DFT results

PBEsol run on Mg4InSn (space group #123) finished: lowest q = 0 optical phonon frequency ν_opt (minus sign if imaginary) = 72.00 cm^-1
PBEsol run on Al2In2PAsSb2 (space group Fmm2), -1% uniaxial strain along [100] (remark: without LO-TO splitting) finished: highest optical phonon frequency at Γ = 369 cm^-1
PBEsol run on Rb4Pt2S2TeSe (space group #8) finished: average volume per atom = 29 Å3/atom
mBEEF run on PbCdSn2Se4 (space group #47) finished: E_form = -0.4 eV atom⁻¹